Formula, Theory, Valence offset (film less substrate) [eV], Conduction offset (film less substrate) [eV]
"cubic sodium chloride (100)/orthorhombic lanthanum rhodate (001) heterointerface, coincidence cell 3", r2SCAN+rVV10 with HSE06 band edges, -2.41, 2.13